Computed values

When monoclinic AlGa₅N₆ (space group Cm, no. 8) (+4.5% biaxial strain parallel to (100)) is calculated with PBE, the mean electron effective mass is 0.14 m_e.